Calculated properties

Compound; Space group; Theory; Result
Hf2CrIr; P4/mmm; SevenNet-0 (machine-learned potential); "G_H 37.42 GPa; VRH-averaged elastic modulus E 105.0 GPa; C11 230.9 GPa; C12 172.5 GPa; C13 152.5 GPa; C33 212.1 GPa"
VRuCoCd; P4mm; PET-OMat-S (machine-learned potential); "G_H 63.69 GPa; VRH-averaged elastic modulus E 167.4 GPa; C11 250.3 GPa; C12 103.9 GPa; C13 124.2 GPa; C33 168.5 GPa"
langasite-type Ca3Al3Si2NbO14; -; MACE-MPA-0 (machine-learned potential); "G_H 41.86 GPa; VRH-averaged elastic modulus E 110.4 GPa; C11 142.0 GPa; C12 67.38 GPa; C13 73.28 GPa; C33 220.4 GPa"
Hf3Pt5; Pbam; GGA-PBEsol; "G_H 38.41 GPa; VRH-averaged elastic modulus E 108.7 GPa; VRH Poisson's ratio 0.415; polycrystalline longitudinal elastic wave velocity v_l 3.808 km s⁻¹; polycrystalline shear wave velocity 1.449 km s⁻¹; Debye temperature (elastic) 189.8 K"